Relaxed structures from a DFT study of randomly placed W atoms on Al sites in CuAl2 (I4/mcm); 2.9 per 100 lattice sites, or 4% of the Al sites

They can include metastable forms, forms that only their symmetry keeps from distorting, and reference structures, such as a clean host or a free molecule. Many lattices were held, and may come from another functional. Learned potentials proposed many of the starting structures, and made any amorphous part.

A periodic cell (134 Al, 70 Cu and 6 W atoms), relaxed in PBEsol with the lattice free:
210
Lattice="-12.0105 -6.0092 4.7503 -5.9995 11.9919 -4.7691 -3.0306 -9.0229 -11.9566" pbc="T T T"
Cu -9.112 2.886 -15.523
Al -8.175 -1.054 -14.341
Al -10.068 0.83 -14.311
Cu -8.953 -3.086 -13.114
Cu -12.102 -0.025 -13.116
Cu -9.149 2.942 -13.126
Al -10.986 -4.078 -12.151
Al -14.12 -5.124 -11.978
Al -8.133 -5.142 -11.995
Al -12.893 -2.157 -11.99
Al -10.082 -1.112 -12.044
Al -3.947 -7.014 -11.918
Al -17.108 -3.984 -11.899
Al -5.021 -4.032 -11.948
Al -18.968 -2.071 -11.929
Al -6.972 -2.131 -11.904
Al -14.155 0.846 -11.935
Al -8.213 0.846 -11.919
Al -11.184 2.023 -11.931
Al -16.084 -1.092 -11.838
Cu -9.051 -9.001 -10.799
Cu -18.104 -6.127 -10.769
Cu -12.062 -6.018 -10.783
Cu -6.073 -6.047 -10.788
Cu -14.993 -3.077 -10.779
Cu -6.052 -0.007 -10.756
Cu -9.046 3.044 -10.78
Cu -8.985 -3.063 -10.701
Cu -12.065 -0.052 -10.732
Al -9.917 -11.081 -9.589
Al -7.041 -9.993 -9.551
Al -12.902 -9.887 -9.6
Al -17.136 -8.161 -9.564
Al -5.124 -8.072 -9.565
Al -14.12 -6.933 -9.572
Al -16.112 -5.039 -9.565
Al -19.145 -4.122 -9.563
Al -12.977 -3.977 -9.596
Al -6.863 -3.94 -9.56
W -17.351 -2.293 -9.61
Al -11.072 -2.059 -9.561
Al -20.117 -1.031 -9.612
Al -14.155 -1.01 -9.588
Al -8.104 -0.916 -9.558
Al -16.055 0.888 -9.577
Al -10.028 0.976 -9.565
Al -13.022 2.004 -9.558
Al -7.019 2.062 -9.594
Al -11.101 3.928 -9.567
Al -8.083 5.144 -9.566
Al -8.131 -6.953 -9.546
Al -10.02 -5.064 -9.548
Al -3.976 -4.981 -9.479
Al -5.027 -2.059 -9.507
Al -10.983 -7.923 -9.436
Cu -11.985 -11.977 -8.419
Cu -15.019 -9.017 -8.406
Cu -9.042 -9.031 -8.382
Cu -18.129 -6.118 -8.369
Cu -12.079 -5.974 -8.374
Cu -5.989 -6.034 -8.41
Cu -15.047 -3.061 -8.395
Cu -9.035 -2.929 -8.366
Cu -18.147 0.029 -8.41
Cu -12.093 -0.026 -8.359
Cu -6.048 0.059 -8.374
Cu -15.073 2.943 -8.371
Cu -9.031 3.045 -8.389
Cu -5.983 5.955 -8.378
Al -18.997 -2.054 -7.262
Al -16.135 -1.076 -7.347
Al -7.943 7.035 -7.275
Al -14.081 -11.055 -7.206
Al -11.079 -9.945 -7.191
Al -12.948 -8.024 -7.195
Al -7.062 -8.014 -7.2
Al -16.029 -6.991 -7.201
Al -3.95 -6.843 -7.192
W -9.665 -6.634 -7.196
Al -14.124 -5.062 -7.173
Al -7.828 -4.827 -7.195
Al -17.125 -3.951 -7.238
Al -11.051 -3.977 -7.203
W -5.132 -3.818 -7.164
Al -13.027 -2.085 -7.197
Al -6.977 -1.985 -7.173
Al -4.045 -0.994 -7.185
Al -10.01 -0.908 -7.173
Al -14.187 0.869 -7.174
Al -8.096 0.997 -7.169
Al -11.085 2.046 -7.194
Al -5.088 2.085 -7.189
Al -12.971 3.938 -7.213
Al -7.02 4.009 -7.167
Al -9.909 5.115 -7.199
Al -6.924 9.901 -7.185
Al -17.098 2.001 -7.145
Al -2.027 -4.894 -7.043
Cu -12.088 -11.977 -6.019
Cu -9.033 -9.071 -6.004
Cu -15.015 -9 -6.03
Cu -12.054 -5.967 -6
Cu -5.993 -6.048 -5.977
Cu -15.051 -3.008 -5.991
Cu -9.049 -2.924 -5.982
Cu -2.938 -2.89 -5.97
Cu -18.033 -0.039 -6.005
Cu -12.093 -0.023 -5.984
Cu -6.039 0.095 -5.975
Cu -14.958 2.999 -5.996
Cu -9.038 3.045 -5.993
Cu -11.951 5.977 -5.972
Cu -5.999 5.955 -5.973
Cu -8.989 8.96 -5.956
Al -10.975 -7.94 -4.952
Al -9.969 -5.071 -4.86
Al -3.967 -4.93 -4.874
Al -5.024 -2.075 -4.856
Al -12.932 -9.873 -4.839
Al -14.048 -6.951 -4.818
Al -8.106 -6.994 -4.842
Al -15.997 -5.071 -4.834
Al -13.004 -3.965 -4.788
Al -6.868 -3.939 -4.822
Al -17.068 -2.066 -4.824
Al -11.094 -2.06 -4.793
Al -14.137 -0.971 -4.786
Al -8.06 -0.903 -4.782
Al -10.028 0.934 -4.824
Al -3.894 0.861 -4.814
Al -16.025 0.99 -4.81
Al -12.975 2.021 -4.787
W -18.714 2.265 -4.761
Al -11.068 3.915 -4.793
Al -14.038 5.033 -4.805
Al -7.01 2.081 -4.733
Al -5.065 3.907 -4.701
Al -9.855 6.886 -4.72
Al -7.048 7.886 -4.675
Al -7.961 4.957 -4.568
Cu -14.946 -8.948 -3.639
Cu -12.011 -5.992 -3.597
Cu -6.013 -6.013 -3.597
Cu -15.03 -3.058 -3.595
Cu -8.97 -3.029 -3.642
Cu -2.999 -2.972 -3.581
Cu -5.961 -0.06 -3.624
Cu -12.06 -0.034 -3.599
Cu -9.094 2.896 -3.602
Cu -2.906 2.929 -3.588
Cu -14.973 2.995 -3.574
Cu -5.928 5.929 -3.555
Cu -12.015 5.952 -3.596
Cu -9.048 9.003 -3.566
Al -9.935 -6.948 -2.462
Al -12.902 -8.051 -2.393
Al -14.068 -5.104 -2.382
Al -8.026 -5.065 -2.41
Al -4.99 -3.987 -2.387
Al -11.023 -3.93 -2.443
Al -12.991 -2.081 -2.416
Al -6.927 -2.079 -2.438
Al -15.988 -1.006 -2.413
Al -3.928 -0.985 -2.403
Al -9.957 -0.945 -2.432
Al -14.094 0.916 -2.392
Al -7.998 0.939 -2.409
Al -1.982 0.901 -2.396
Al -4.928 1.942 -2.394
Al -17.083 1.991 -2.438
Al -11.123 2.003 -2.394
W -6.834 3.684 -2.393
Al -12.968 3.943 -2.351
Al -9.949 4.928 -2.402
Al -3.993 4.882 -2.364
Al -15.89 5.07 -2.364
W -8.176 6.784 -2.378
Al -14.001 6.985 -2.388
Al -10.994 7.95 -2.37
Cu -8.964 -2.991 -1.252
Cu -11.946 -5.931 -1.229
Cu -15.045 -3.049 -1.201
Cu -5.958 -0.074 -1.218
Cu -12.035 -0.046 -1.21
Cu -9.086 2.894 -1.203
Cu -2.917 2.92 -1.187
Cu -15.065 2.981 -1.192
Cu -12.012 5.954 -1.198
Al -7.011 2.035 -0.052
Al -10.92 -7.919 -0.032
Al -13.903 -6.999 -0.008
Al -9.907 -5.018 -0.036
Al -6.926 -3.983 -0.023
Al -12.909 -3.947 -0.035
Al -5.029 -2.071 -0.001
Al -11.004 -2.032 -0.029
Al -14.064 -0.993 -0.011
Al -2.065 -1.011 -0.02
Al -8.026 -0.943 -0.05
Al -15.99 0.879 -0.038
Al -9.984 0.918 -0.003
Al -3.929 0.89 0.002
Al -13.015 2.01 -0.012
Al -17.164 3.812 -0.011
Cu -11.918 -5.945 1.19
Cu -8.95 -2.973 1.152
Cu -12.012 0 1.183
Al -10.974 -3.948 2.401
Al -12.896 -2.088 2.376
Cu -11.96 -6.06 3.574

A periodic cell (134 Al, 70 Cu and 6 W atoms), relaxed in PBEsol with the lattice free:
210
Lattice="-2.9737 -3.0418 -11.9738 -3.0222 -15.0087 2.3573 -14.9831 2.9888 2.4365" pbc="T T T"
Cu -5.92 -6.009 -10.805
Cu -8.921 -3.087 -10.758
Cu -2.926 -3.029 -10.767
Al -5.128 -14.152 -9.608
Al -8.023 -13.024 -9.598
Al -9.938 -11.014 -9.596
Al -6.836 -9.983 -9.586
Al -4.958 -8.035 -9.581
Al -7.929 -7.012 -9.563
Al -3.903 -5.04 -9.588
Al -12.905 -4.027 -9.582
Al -6.871 -3.991 -9.591
Al -10.978 -2.136 -9.581
Al -4.973 -2.063 -9.601
Al -13.932 -0.974 -9.571
Al -10.712 -7.919 -9.528
Al -9.867 -5.13 -9.547
Cu -8.981 -15.066 -8.41
Cu -11.847 -12.105 -8.409
Cu -5.973 -12.029 -8.42
Cu -15.015 -8.962 -8.398
Cu -17.959 -6.041 -8.377
Cu -11.944 -6.036 -8.358
Cu -5.929 -6.03 -8.393
Cu -8.953 -3.078 -8.363
Cu -14.933 -3.029 -8.369
Cu -2.955 -2.987 -8.356
Cu -8.821 -9.071 -8.323
Al -13.795 -10.857 -7.419
Al -11.067 -9.991 -7.256
Al -11.009 -16.064 -7.248
Al -5.091 -15.943 -7.243
Al -18.874 -14.101 -7.182
Al -12.924 -14.079 -7.206
W -15.6 -12.678 -7.169
Al -8.06 -11.205 -7.195
Al -16.994 -10.04 -7.199
Al -4.985 -9.97 -7.189
Al -18.899 -8.104 -7.181
Al -12.95 -8.093 -7.193
Al -15.935 -6.991 -7.179
Al -14.014 -5.083 -7.175
Al -7.968 -5.069 -7.179
Al -17.003 -3.988 -7.178
Al -11.018 -3.991 -7.168
Al -4.998 -4.009 -7.182
Al -12.909 -2.069 -7.162
Al -6.927 -2.143 -7.156
Al -9.885 -1 -7.158
Al -7.028 -14.041 -7.109
Al -9.91 -13.08 -7.136
Al -6.877 -8.076 -7.11
Al -9.852 -6.942 -7.105
Al -15.839 -0.912 -7.143
Al -4.023 -7.078 -7.041
Cu -14.91 -15.087 -6.02
Cu -9.055 -15.145 -6.007
Cu -18.016 -12.026 -6.006
Cu -12.018 -12.043 -5.999
Cu -5.935 -12.021 -6.042
Cu -9.104 -9.054 -5.99
Cu -14.99 -9.019 -5.977
Cu -17.934 -6.047 -5.978
Cu -11.974 -6.049 -5.981
Cu -6.002 -6.024 -5.964
Cu -8.998 -3.052 -5.964
Cu -14.986 -3.007 -5.97
Cu -3.005 -2.955 -5.964
Cu -11.963 -0.048 -5.959
Al -16.908 -13.991 -4.961
Al -6.995 -15.901 -4.795
Al -10.985 -14.045 -4.783
Al -5.094 -14.022 -4.809
Al -14.078 -13.017 -4.816
W -8.152 -12.906 -4.831
Al -15.968 -11.113 -4.814
Al -10.001 -11.086 -4.771
Al -3.942 -11.036 -4.807
Al -7.193 -10.209 -4.791
Al -18.936 -10.004 -4.803
Al -12.932 -9.986 -4.79
W -5.317 -8.435 -4.813
Al -17.009 -8.082 -4.772
Al -11.07 -8.084 -4.77
Al -8.004 -7.081 -4.781
Al -14.027 -6.998 -4.78
Al -15.912 -5.076 -4.764
Al -9.924 -5.117 -4.754
Al -3.987 -5.106 -4.78
Al -12.946 -3.993 -4.781
Al -6.968 -4.017 -4.756
Al -11.047 -2.087 -4.757
Al -5.093 -2.118 -4.761
Al -14.03 -0.963 -4.775
Al -8.073 -1.026 -4.781
Al -17.077 -2.11 -4.745
Al -15.926 0.962 -4.725
Cu -9.036 -15.104 -3.6
Cu -18.037 -12.022 -3.6
Cu -12.051 -12.047 -3.59
Cu -5.964 -12.023 -3.617
Cu -14.988 -9.079 -3.601
Cu -9.078 -9.052 -3.555
Cu -2.946 -9.057 -3.61
Cu -17.924 -6.054 -3.567
Cu -6.047 -6.064 -3.583
Cu -12.001 -6.039 -3.585
Cu -9.028 -3.059 -3.567
Cu -3.032 -3.052 -3.594
Cu -14.993 -3.019 -3.572
Cu -6.091 -0.124 -3.568
Cu -11.985 -0.021 -3.553
Al -4.067 -7.108 -2.552
Al -5.022 -9.965 -2.454
Al -5.134 -15.845 -2.366
Al -12.973 -14.076 -2.397
Al -16.012 -13.029 -2.435
Al -9.901 -13.049 -2.406
Al -8.082 -11.203 -2.358
Al -14.098 -11.112 -2.392
Al -17.044 -9.993 -2.396
Al -11.111 -9.969 -2.377
Al -12.975 -8.068 -2.371
Al -6.943 -8.111 -2.421
Al -15.916 -7.022 -2.38
Al -10.009 -6.996 -2.364
Al -14.054 -5.063 -2.389
Al -8.062 -5.107 -2.373
Al -2.138 -5.139 -2.419
Al -17.068 -3.999 -2.378
Al -11.071 -4.001 -2.375
Al -5.053 -4.048 -2.397
Al -12.945 -2.066 -2.358
Al -6.972 -2.145 -2.361
Al -1.029 -1.987 -2.408
Al -15.953 -0.963 -2.366
Al -9.918 -0.991 -2.371
Al -4.033 -0.951 -2.408
Al -14.027 0.932 -2.374
Al -7.09 -13.937 -2.295
Al -4.038 -13.045 -2.326
Cu -18.025 -12.009 -1.207
Cu -12.026 -12.013 -1.218
Cu -5.989 -11.921 -1.219
Cu -14.986 -9.055 -1.198
Cu -9.019 -8.994 -1.21
Cu -3.003 -9.045 -1.211
Cu -6.024 -6.07 -1.167
Cu -12.045 -6.029 -1.184
Cu -9.019 -3.074 -1.169
Cu -15.009 -3.006 -1.177
Cu -3.017 -3.042 -1.21
Cu -6.061 -0.106 -1.17
Cu -11.955 -0.013 -1.169
W -5.19 -14.182 -0.051
Al -2.038 -0.868 -0.069
Al -11.034 -14.042 -0.017
Al -14.044 -12.97 -0.006
W -8.228 -12.912 -0.013
Al -15.955 -11.083 -0.011
Al -3.957 -11.107 -0.011
Al -9.992 -10.986 0.015
Al -7.065 -10.028 -0.022
Al -12.923 -9.939 0.018
Al -17.068 -8.135 0.006
Al -5.047 -8.088 -0.001
Al -14.066 -6.994 0.018
Al -2.039 -6.987 -0.035
Al -8.084 -6.939 0.03
Al -15.944 -5.076 0.022
Al -10.006 -5.088 0.024
Al -3.923 -5.071 -0.017
Al -12.978 -3.973 0.018
Al -6.886 -3.962 -0.036
Al -0.93 -3.925 -0.043
Al -11.032 -2.081 0.036
Al -5.029 -2.078 0.012
Al -8.05 -0.992 0.024
Al -14.055 -0.917 0.016
Al -9.915 0.971 0.025
Al -10.982 -7.956 0.171
Cu -17.939 -12.079 1.19
Cu -12.023 -11.995 1.181
Cu -6.003 -11.939 1.159
Cu -15.028 -9.047 1.195
Cu -9.009 -8.958 1.224
Cu -3.017 -9.015 1.175
Cu -12.072 -5.999 1.225
Cu -5.891 -6.014 1.209
Cu -15.019 -2.979 1.201
Cu -8.944 -3.023 1.209
Cu -11.961 -0.01 1.213
Al -6.996 -13.994 2.173
Al -4.05 -13.055 2.255
Al -9.909 -13.019 2.328
Al -8.045 -11.117 2.312
Al -15.84 -12.911 2.392
Al -17.082 -10.027 2.389
Al -11.058 -9.923 2.426
Al -12.963 -8.072 2.432
Al -15.972 -7.004 2.404
W -9.645 -6.555 2.4
Al -14.094 -5.044 2.407
Al -11.024 -3.955 2.376
Al -12.941 -2.044 2.398
Al -13.989 0.96 2.439
Al -13.917 -10.951 2.569
Cu -17.925 -12.063 3.59
Cu -11.908 -12.035 3.566
Cu -15.047 -9.002 3.599

A periodic cell (134 Al, 70 Cu and 6 W atoms), relaxed in PBEsol with the lattice free:
210
Lattice="12.0193 -5.9889 -0.0088 -3.0303 -9.0166 12.0112 -2.9785 -8.9482 -11.9473" pbc="T T T"
Cu -2.925 -8.898 -10.773
Al 7.061 -14.073 -9.587
Al 4 -12.931 -9.626
Al 2.07 -11.063 -9.608
Al -1.008 -10.004 -9.558
Cu 3.123 -15.016 -8.361
Cu 6.051 -11.997 -8.402
Cu 3 -9.02 -8.372
Cu -2.921 -8.908 -8.352
Cu 0.051 -12.018 -8.342
Al 7.084 -15.952 -7.25
Al -0.885 -14.069 -7.161
Al 5.155 -14.051 -7.162
Al 2.063 -12.991 -7.174
Al 8.112 -12.883 -7.187
Al 3.974 -11.064 -7.188
Al -2.109 -11.032 -7.218
Al 0.956 -9.961 -7.189
Al 7.01 -9.905 -7.207
Al -0.905 -8.019 -7.172
Cu 3.067 -14.966 -5.964
Cu -0.031 -11.992 -5.973
Cu 6.04 -11.947 -6.008
Cu 3.007 -9.016 -5.978
Cu -2.957 -8.935 -5.954
Cu -0.008 -5.997 -5.961
Cu 6.06 -17.897 -5.912
Al 6.886 -19.988 -4.776
Al 5.1 -15.845 -4.772
Al 0.968 -14.063 -4.776
Al 7.037 -13.962 -4.784
Al -2.06 -12.882 -4.767
Al 4.014 -12.919 -4.779
Al 2.052 -11.038 -4.779
Al 8.075 -10.997 -4.799
Al -0.946 -9.937 -4.784
Al 5.073 -9.921 -4.807
Al 0.972 -8.024 -4.754
Al 6.987 -8.005 -4.833
Al 3.96 -6.953 -4.783
Al -0.935 -3.938 -4.754
Al 2.121 -17.01 -4.736
Al 8.054 -16.943 -4.742
Al -1.009 -15.956 -4.72
Al -2.048 -6.907 -4.727
Cu -3.046 -14.86 -3.562
Cu 3.062 -14.93 -3.556
Cu 0.019 -11.982 -3.584
Cu 6.04 -11.955 -3.608
Cu -2.965 -8.967 -3.554
Cu 3.016 -8.982 -3.581
Cu 9.017 -8.97 -3.617
Cu 6.014 -17.821 -3.526
Cu -0.004 -5.99 -3.539
Al 4.82 -19.773 -2.421
Al -2.084 -17.016 -2.386
Al 3.95 -16.984 -2.354
Al 0.97 -15.897 -2.384
Al -0.961 -13.998 -2.388
Al 2.082 -12.913 -2.376
Al 9.911 -11.075 -2.38
Al -2.019 -11.044 -2.369
Al 3.983 -11.003 -2.399
Al 0.978 -9.931 -2.37
Al 6.957 -9.931 -2.412
Al 5.067 -8.017 -2.397
Al 11.022 -8.006 -2.41
Al 2.096 -6.877 -2.354
Al 8.077 -6.932 -2.409
Al 0.911 -3.933 -2.351
W 6.636 -21.562 -2.335
Al 2.06 -18.829 -2.348
Al 7.037 -15.847 -2.281
Al 5.119 -13.999 -2.314
Al 8.001 -13.004 -2.252
Al -4.021 -12.912 -2.348
Al -0.928 -8.023 -2.348
Al 4.032 -4.935 -2.243
Cu -2.987 -14.951 -1.194
Cu 2.976 -14.977 -1.173
Cu 0.04 -11.99 -1.185
Cu 5.965 -11.927 -1.202
Cu 3.02 -8.96 -1.189
Cu 8.989 -9.024 -1.231
Cu 6.055 -6.008 -1.213
Cu 2.977 -20.929 -1.141
Cu -0.015 -17.912 -1.134
Cu 5.99 -17.938 -1.139
Cu -2.892 -9.037 -1.139
Cu -0.033 -5.966 -1.124
Cu 2.915 -2.973 -1.148
Al -4.051 -16.919 -0.114
Al 5.098 -21.92 0.003
Al 6.985 -20.026 0.015
Al -0.994 -15.927 0.031
Al 0.941 -14.052 0.011
Al 4.009 -12.992 0.009
Al -2.034 -12.915 0.032
Al 7.97 -11.087 0.005
Al 2.096 -11.044 0.016
Al 5.038 -9.922 0.031
Al 6.958 -8.075 -0.03
Al 0.986 -8.032 0.034
Al 4.021 -6.917 0.012
Al 2.074 -5.056 0.044
Al 8.092 -5.061 -0.049
W 5.339 -3.692 -0.029
Al 0.881 -2.023 0.039
Al 1.098 -19.83 0.089
Al -2.068 -18.935 0.077
Al 3.931 -18.87 0.098
Al 2.03 -17.002 0.06
Al 8.045 -16.957 0.057
Al 4.999 -15.925 0.061
W 6.883 -14.142 0.052
Al -0.883 -9.957 0.059
Al -2.118 -6.964 0.062
Al 10.055 -7.047 0.069
Al -0.999 -3.927 0.091
Cu 3.108 -20.991 1.246
Cu 6.028 -18.001 1.232
Cu -2.981 -14.969 1.225
Cu 2.948 -14.983 1.243
Cu 0.034 -12.018 1.218
Cu 5.945 -11.963 1.215
Cu 8.938 -9.068 1.165
Cu 3.01 -8.977 1.214
Cu 6.088 -6.035 1.183
Cu 2.999 -3.005 1.202
Cu -0.03 -17.927 1.274
Cu -2.918 -8.991 1.29
Cu -0.031 -6.04 1.253
Al 4.093 -4.984 2.244
Al -2.1 -17.055 2.426
Al 3.955 -17.026 2.421
Al -4.992 -15.927 2.44
Al 7.021 -15.865 2.403
Al -0.957 -14.041 2.437
Al 5.064 -14.032 2.366
Al -3.948 -12.951 2.426
Al 2.037 -12.949 2.443
Al 7.987 -12.938 2.413
Al -2.016 -11.073 2.433
Al 3.943 -11.043 2.41
Al 1.019 -10.006 2.443
W 11.161 -8.157 2.383
Al 5.113 -8.088 2.368
Al 8.142 -7.012 2.363
Al 2.143 -6.914 2.413
Al 0.983 -4.004 2.424
Al 5.112 -20.016 2.455
Al 2.084 -18.905 2.483
Al 0.952 -15.942 2.481
Al 9.927 -11.019 2.48
Al 6.98 -10.046 2.502
Al -0.887 -8.098 2.476
Cu 6.032 -17.905 3.605
Cu -2.978 -14.995 3.64
Cu 3.018 -14.99 3.624
Cu -0.012 -12.021 3.631
Cu 5.9 -12.039 3.639
Cu 3.049 -9.015 3.611
Cu 8.977 -8.995 3.6
Cu 0.076 -6.087 3.634
Cu -2.919 -9.042 3.667
Al -1.069 -3.986 4.748
Al 6.989 -19.991 4.8
Al 2.027 -17.051 4.83
Al 8.083 -17.027 4.82
Al 5.087 -15.855 4.811
Al 0.923 -14.062 4.824
Al 7.043 -13.94 4.825
Al -2.058 -12.979 4.825
Al 3.833 -12.906 4.818
W 8.1 -11.176 4.809
Al 5.07 -10.006 4.836
Al 6.998 -8.133 4.812
Al -2.029 -6.958 4.835
Al 4.033 -6.987 4.775
Al -0.976 -15.979 4.855
Al -0.913 -9.981 4.925
Al 0.975 -8.11 4.884
Al 1.915 -10.965 4.969
Cu 6.03 -17.948 6
Cu 2.962 -14.994 6.006
Cu 8.99 -14.997 6.027
Cu -0.085 -12.071 6.047
Cu 3.052 -8.966 6.021
Cu 0.002 -5.952 5.994
Cu 5.875 -12.045 6.055
Al 6.979 -9.986 7.066
Al 6.942 -15.928 7.207
Al 4.988 -14.045 7.234
Al 1.919 -12.96 7.242
Al 8.013 -12.851 7.211
Al -2.041 -10.995 7.248
Al 3.784 -11.036 7.207
Al -0.989 -14.097 7.275
W 0.746 -9.765 7.262
Al -1.099 -7.91 7.346
Cu 2.97 -14.999 8.394
Cu 8.914 -14.936 8.398
Cu -0.102 -12.036 8.448
Cu 5.807 -11.954 8.42
Cu 3.002 -8.989 8.435
Al 6.932 -13.966 9.591
Al 3.818 -12.922 9.645
Al 1.897 -11.014 9.591
Al -0.99 -9.934 9.58
Cu 8.962 -15.011 10.752
